Simulation summary

CdInAlO4 (R3m), -0.8% biaxial strain in the (11-20) plane / GGA-PBEsol / electron effective mass: 0.22 m_e
ScGaCu2O4 (P-3m1) / LDA (VWN) / electron effective mass: 0.47 m_e
Sc3Ga2AlN6 (Cm), +0.8% biaxial strain in the (100) plane / r²SCAN / electron effective mass: 0.33 m_e
ordered Sn0.2Si0.8C (Cm), uniaxial strain ∥ [010]: +1%, transverse dimensions constant / GFN1-xTB (tight binding) (remark: doubtful) / electron effective mass: 0.42 m_e